RbGeSbBr₆ (space group P312), V_Br×, 27-atom cell, from the pure elements by AM05 (remark: doubtful: it includes the strain energy of another functional's geometry) → E_form 2.43 eV
AgCu8Se6 (space group R-3), neutral Cu interstitial, 30-atom cell, from the pure elements by r²SCAN+SOC (remark: doubtful: it includes the strain energy of another functional's geometry) → E_form 0.29 eV
Ir2PdSi2 (space group P4/mbm), neutral Si vacancy, 40-atom cell, from the pure elements by PET-OMat-S (machine-learned potential) → E_form 2.01 eV
Bi₂NiO₆ (space group Pnnm), V_O× (site 2 of 2), 36-atom cell, from the pure elements by GGA-PBEsol → E_form 0.55 eV
AlTi₂O (space group P6₃/mmc), V_O×, 32-atom cell, from the pure elements by r²SCAN → E_form 5.67 eV
SrRuCoO6 (space group P312), neutral H interstitial, 27-atom cell, from the pure elements by GGA-PBEsol → E_form -1.12 eV
AgAl7 (space group R-3m), neutral Al vacancy (site 2 of 4), 32-atom cell, Ag-rich by HSE (remark: doubtful: it includes the strain energy of another functional's geometry) → E_form 0.81 eV
Ru₆NbTi (space group P4/mmm), V_Ru× (next to 4 Nb and 8 Ru), 32-atom cell, from the pure elements by r²SCAN+SOC (remark: doubtful: it includes the strain energy of another functional's geometry) → E_form 2.05 eV
Pb₃Mg₂S₅ (space group C2/m), V_Pb× (site 2 of 2), 40-atom cell, from the pure elements by PBEsol+D3(BJ) (remark: doubtful: it includes the strain energy of another functional's geometry) → E_form 2.82 eV
Al2Te2ClBr (space group Cm), neutral Br interstitial, 36-atom cell, from the pure elements by GAM (remark: doubtful: it includes the strain energy of another functional's geometry) → E_form 0.97 eV
Ru₂LaGeN (space group Cmcm), V_Ge×, 30-atom cell, from the pure elements by GGA-PBEsol → E_form 3.84 eV
Ga₃Cr (space group P4₂/mnm), Ga_Cr×, 32-atom cell, Ga-rich by SCAN+rVV10 (remark: doubtful: it includes the strain energy of another functional's geometry) → E_form 1.59 eV
Ga2AlN3 (space group C2221), neutral H interstitial, 48-atom cell, from the pure elements by rVV10 (remark: doubtful: it includes the strain energy of another functional's geometry) → E_form 3.29 eV
WSn₃Cd₃O₁₂ (space group R3), Cd_Sn×, 38-atom cell, from the pure elements by AM05 (remark: doubtful: it includes the strain energy of another functional's geometry) → E_form 4.84 eV
In4N3P (space group P3m1), neutral In vacancy (site 2 of 4), 32-atom cell, from the pure elements by r²SCAN → E_form 5.27 eV
W3Rh5 (space group Amm2), neutral W vacancy (site 2 of 3), 32-atom cell, W-rich by GGA-PBEsol → E_form 2.27 eV
GaIn₃P₂As₂ (space group Fmm2), As_P×, 32-atom cell, from the pure elements by SevenNet-l3i5 (machine-learned potential) → E_form 0.05 eV
InYI₆, V_I× in a sheet, 32-atom cell, from the pure elements by SevenNet-l3i5 (machine-learned potential) → E_form 1.11 eV
Pb₄CaS₅ (space group Immm), V_S× (site 1 of 3), 30-atom cell, from the pure elements by SCAN (remark: doubtful: it includes the strain energy of another functional's geometry) → E_form 3.06 eV
Nb2Pd9Sb (space group P4/mmm), neutral Pd-on-Nb antisite, 24-atom cell, from the pure elements by MACE-MPA-0 (machine-learned potential) → E_form 0.08 eV
ZnAu₃Y₄ (space group Pmm2), Znᵢ×, 32-atom cell, from the pure elements by MACE-MPA-0 (machine-learned potential) → E_form 0.53 eV
AcNa₂SbTe₄ (space group P2/m), Te_Sb×, 32-atom cell, from the pure elements by r²SCAN+SOC (remark: doubtful: it includes the strain energy of another functional's geometry) → E_form 1.28 eV
Nb2Mn3Ge (space group R-3m), neutral Ge-on-Nb antisite, 24-atom cell, from the pure elements by r²SCAN → E_form 0.64 eV
In₅S₈ (space group I-4m2), Sᵢ×, 26-atom cell, S-rich by GGA-PBEsol → E_form -1.01 eV
Al5PAs2Sb2 (space group R3m), neutral Cu interstitial, 40-atom cell, from the pure elements by HSE (remark: doubtful: it includes the strain energy of another functional's geometry) → E_form 1.56 eV
In2Al2PAs3 (space group Amm2), neutral As vacancy (site 1 of 2), 32-atom cell, from the pure elements by LDA (remark: doubtful: it includes the strain energy of another functional's geometry) → E_form 3.17 eV
In₃Se₂S (space group C2/m), S_Se× (site 2 of 2), 36-atom cell, from the pure elements by r²SCAN+rVV10 (remark: doubtful: it includes the strain energy of another functional's geometry) → E_form -0.21 eV
Ti₂NbTa₃C₆ (space group P3m1), V_C× (site 2 of 6), 48-atom cell, from the pure elements by r²SCAN → E_form 0.82 eV
Pt₃Hf₂Se₅Te₅ (space group P1), Liᵢ×, 30-atom cell, from the pure elements by rVV10 → E_form -1.12 eV
InAu₂Pd (space group I-4m2), V_Au× (site 2 of 2), 32-atom cell, from the pure elements by SCAN+rVV10 (remark: doubtful: it includes the strain energy of another functional's geometry) → E_form 0.57 eV
PdCo₂Sc₃ (space group P4/mmm), Sc_Co×, 24-atom cell, from the pure elements by PET-OMat-S (machine-learned potential) → E_form 2.13 eV
Mo₂NbTa (space group Pmmm), Ta_Mo× (next to 4 Mo and 4 Ta), 32-atom cell, from the pure elements by GGA-PBEsol → E_form 0.09 eV